compound, system, theory, remark, result
(2×1) phase of Cl-covered Ge(001), "neutral S atom on Ge's site, 1.28 nm² cell", RPBE//r2SCAN+rVV10, r2SCAN+rVV10 missed its lab check; includes a rearrangement of the surface; other bonds change too, segregation energy from the ninth atomic layer to the top atomic layer (negative if favourable) -0.77 eV
clean silicon (001) 2×1 surface under an equibiaxial in-plane strain of +3.0%, "neutral Bi atom on Si's site, 2.51 nm² cell", HSE06-D3(BJ)//r2SCAN+rVV10, "r2SCAN+rVV10 missed its lab check; a bare dimer is flat rather than buckled in some state; a structure isn't fully relaxed; its electronic state is in doubt; on this stretched face a flat dimer may be lower; the reference has a trapped carrier, so it depends on that one's depth", segregation energy from the ninth atomic layer to the top atomic layer (negative if favourable) -1.84 eV
clean Ge(001)-2×1, "neutral Pb atom on Ge's site, 1.28 nm² cell", RPBE//r2SCAN+rVV10, r2SCAN+rVV10 missed its lab check, segregation energy from the ninth atomic layer to the top atomic layer (negative if favourable) -1.24 eV; segregation energy from the ninth atomic layer to the second atomic layer (negative if favourable) -0.51 eV; segregation energy from the ninth atomic layer to the third atomic layer (between the dimer rows) (negative if favourable) -0.31 eV; segregation energy from the ninth atomic layer to the fourth atomic layer (between the dimer rows) (negative if favourable) -0.18 eV; segregation energy from the ninth atomic layer to the sixth atomic layer (negative if favourable) -0.05 eV